Computed values

DFT (PBEsol) run on VPd4Ni3Ge4 (Amm2) finished: D(E) averaged from about 0.4 eV below to about 0.4 eV above EF = 0.601 states/eV per atom, degree of spin polarisation around EF = -0.32 %, largest local spin magnetic moment μ_spin = 1.146 μB